DFT results

ClF3/α-quartz SiO2(0001) (bare, Si–O–Si-terminated), coverage 0.70 per nm², intact by rev-vdW-DF2//r2SCAN+rVV10 (remark: not checked against measurements) -> electronic adsorption energy ΔE_ads, exothermic negative -0.28 eV